Simulation summary

DFT (r2SCAN) predicts that Ga₂B₃As₅ (R3m, #160) has a ΔHf of -0.03 eV/atom.
DFT-PBEsol gives YAu₂ (P6/mmm, #191) (at 3 GPa) a density of states within about 0.2 eV of the Fermi energy of 0.687 states/eV per atom, a shear modulus (VRH average) of 24.19 GPa, a modulus of elasticity (Hill average) of 67.90 GPa, an elastic stiffness c11 of 206.5 GPa, an elastic stiffness c12 of 178.1 GPa and an elastic stiffness c13 of 72.82 GPa.